With HSE06+D3, we obtain for TlNdSe2 (R-3m) a ρ of 7.19 g/cm3 and a formation energy with respect to competing phases of -3 meV atom⁻¹.